Calculated properties

amorphous indium gallium oxide with an atomic In:Ga ratio of 1:2, Ga atom (bonded to 4 O; 3.50 Å from the defect) at interstitial H (charge -1; as H on metal; nearest metals Ga at 1.7 Å, In at 1.9 Å, Ga at 3.1 Å, Ga at 3.2 Å and In at 3.2 Å) by DFT (r2SCAN) (remark: such values missed their lab check; a learned potential made the glass; usually not the lowest form at this charge; includes a lasting rearrangement of the glass) -> ⁷¹Ga quadrupole coupling C_Q (eQV_zz/h) -11.1 MHz, η (EFG) 0.77
Si(100)-(2×1), with one H on each dimer atom, band of the O-C stretch of CH3 bonded to O (the lower in wavenumber of 2 such; one mode per cell) at the reacting site after the step Si-H* + Hf(OMe)4 → Si-Hf(OMe)3* + MeOH, 1.2 nm² cell by r2SCAN+rVV10 (remark: not checked against measurements; the product may have lower forms) -> IR band intensity per simulation cell (electric field along the surface normal) 1.4 km/mol
a-In–Ga–Zn–O with cation ratio In:Ga:Zn = 1:1:2, Ga atom (with a share of the trapped electrons; neighbours O at 1.85, 2.00 and 2.00 Å; nearest metal In at 2.67 Å; 3.93 Å from the defect) at interstitial H (charge -1; as a hydroxyl; nearest metals Zn at 2.5 Å, Zn at 2.6 Å, Zn at 2.6 Å, Zn at 2.6 Å and In at 2.7 Å) by DFT (r2SCAN) (remark: a learned potential made the glass; it may ionize in a larger cell; metals trap two of the electrons, and in HSE06 such forms are almost never as stable as charge +1; includes a lasting rearrangement of the glass) -> number of s electrons gained within the atom's sphere on introducing the defect 0.13
fluorinated monoclinic HfO2(-111), with 18.3 F per nm², after 2.3 exchanges per nm² of O for 2 F, one impact of a neutral 25 eV Ar atom, incident along the normal, on a line that passes 1.32 Å from F 1.0 Å above the top and 0.56 Å from Hf 0.5 Å below the top, slab at 0 K by r2SCAN molecular dynamics (remark: the total energy wasn't well conserved; one trajectory, not a mean) -> total kinetic energy of the atoms remaining at the end of the 545 fs trajectory 3.96 eV, potential energy change at the end of the simulation (545 fs) 5.64 eV, dissipated energy E_diss from damping that mimics the surrounding solid (end of run, 545 fs) 5.17 eV
OH/H-terminated Ge(100)-(2×1) (one of each per dimer, all OH on the same side of the dimer row), band of the Ge-O stretch of O bonded to Ge and Hf (mixed with the Hf-O stretch of O bonded to Ge and Hf; one mode per cell) at the reacting site after the step O-H* + HfCl4 → O-HfCl3* + HCl, 1.3 nm² per periodic cell by r2SCAN+rVV10 (remark: the product may have lower forms) -> relative weight of the specified vibration in the band 57 %
a-In–Ga–Zn–O with cation ratio In:Ga:Zn = 2:1:2, H atom (neighbours Ga at 1.63 Å (which has 3 O), Zn at 1.78 Å (3 O), In at 2.37 Å (4 O); nearest O at 2.69 and 2.90 Å) at an O vacancy holding two H (charge 0; as two H on metals; the missing O was bonded to 1 In, 1 Ga and 1 Zn; nearest metals Ga at 1.7 Å, Zn at 2.1 Å, In at 2.2 Å, Zn at 3.4 Å and Ga at 3.5 Å) by LAK on r2SCAN geometries (remark: such values missed their lab check, which had only other elements; a learned potential made the glass) -> ²H QCC (C_Q) 0.063 MHz, η (EFG) 0.51
substitutional Ga on the Si site near the interface of SiO₂ on the polar faces of GaN, interface 2 between GaN (N face, (0001̄)) and amorphous SiO₂, 1.3 Å into the SiO₂, mixed site with 1 N and 3 O neighbours by hybrid DFT (HSE06) (remark: one site in one model) -> total spin magnetisation in charge state 0 1 μ_B, d(Ga–O), shortest bond of the Ga atom, q = 0 1.842 angstrom, partial charge of the gallium atom from intrinsic atomic orbitals, charge state 0 1.13 e, Hirshfeld spin moment of the O atom carrying the most spin, charge state 0 0.78 μ_B
the reaction Rh(acac)(cod)* → Rh(cyclo[CCH2CH2CHCHCH2CH2CH])(acac)* + H* on Rh(211) precovered with 5.6 Al per nm², 1.78 nm² cell, acac: acetylacetonate, cod: 1,5-cyclooctadiene by r2SCAN+rVV10//rev-vdW-DF2 (remark: the same calculation in rev-vdW-DF2 missed its lab check on clean surfaces' barriers; it may split as it lands; the slab's lower magnetic state isn't used) -> intrinsic activation energy of the surface step, from the adsorbed reactant 0.70 eV
second transition state for aqueous HF₂⁻ cleaving the Si-Si bond of the Si model cluster SiH₂(SiH₃)-SiH₃, 4 further explicit waters, etchant at 1 mol/L, associative path; at this point: Si-Si breaks and 2 H transfers by ωB97M-V/SMD//B3LYP-D4 -> WBI of the Si–Si bond to the leaving group 0.09, IAO charge on the central Si atom 0.88 e, IAO atomic charge on the departing Si atom -0.08 e
cleavage of the Zr–O bond by HF in water for the Zr(OH)F₂-OZr(OH)₃ cluster model of ZrO₂, 3 additional explicit H₂O, etchant at 1 mol L⁻¹, path starting with binding of the new group at the metal center by ωB97M-V/C-PCM//B3LYP-D4 (remark: this method missed its lab check; includes the metal's uptake of water; the metal may hold too few waters; forms with a further bridge, which can be much lower, were left out) -> G_rel of the product complex (25 °C, reference: infinitely separated reactants) -151.4 kJ/mol
beta-silicon nitride, interstitial Au atom, q = +1 by DFT (r2SCAN) -> d(Au–N) for the 3 closest N atoms 2.37 angstrom, harmonic gold–nitrogen stretch constant for the 3 closest nitrogen atoms 2.1 eV/Å²
reaction NiCp(NO)* → Ni(NO)* + (Cp)* on Al/Ni-terminated NiAl(110) precovered with 22.4 Ni per nm², slab cell with a surface area of 0.94 nm² by harmonic transition-state theory on optB88-vdW//rev-vdW-DF2 (remark: the same calculation in rev-vdW-DF2 missed its lab check on clean surfaces' barriers; the surface itself rearranges; the layer rearranges into a higher form than its reference, and a lower one may exist; only an estimate, as no saddle converged; may be too fast, as any rise to the separated fragments isn't counted) -> log10 of the reactive sticking coefficient at 300 °C 0.0
zinc-blende GaAs (F-43m), Ta on Ga's site, charge +1, spin 1/2, about D2d symmetry, nucleus: Ga with 4 As at 2.45 to 2.50 Å, 4.04 Å from the atom with the most spin, mean of 4 alike by r2SCAN on HSE06 geometries -> spin density integrated over the atom's Voronoi cell -0.001 electrons
Si–N bond cleavage by aqueous OH⁻ in the silicon nitride cluster model Si(OH)₃-NHSiH₃, microsolvated by 6 extra waters, 1 mol/L etchant, associative route, not the most favorable path found by r2SCAN-D4/SMD//B3LYP-D4 (remark: this method missed its lab check; ωB97M-V's Si-N barriers are far below those from measured etch rates) -> activation free energy at 25 °C (largest rise from the reactants or any earlier minimum) 62.1 kJ/mol
Si–N bond scission by aqueous HF/H₃PO₄ in the SiN_x model cluster Si(NH₂)F₂-N(SiH₃)₂, associative route in 1 M pre-associated etchant with 3 extra explicit solvent waters by ωB97M-V/SMD//B3LYP-D4 (remark: this method missed its lab check) -> electronic energy change from the isolated reactants to the product complex -142.3 kJ/mol
W(110)-(2×1)-O (θ = 1/2, 3-fold hollow sites), surface W atom (bonded to 2 O and 10 W, and to Cl of the adsorbate; 1.1 Å below the adsorbate-free surface's top heavy atom) beside reacted HfCl4 (split into Cl3Hf (on O and W) and Cl (on W)), coverage = 0.88/nm2 by r2SCAN ΔSCF on r2SCAN+rVV10 geometries (remark: its lab check passed, but had no case like this; other products may be lower) -> W 4f7/2 BE (vs. E_F, one-point calibration to experiment) 31.98 eV, W 4f7/2 CLS relative to the substrate component 0.59 eV, initial-state contribution to the W 4f7/2 core-level shift relative to the substrate peak 0.73 eV, ΔBE_final(W 4f7/2) vs. substrate peak -0.14 eV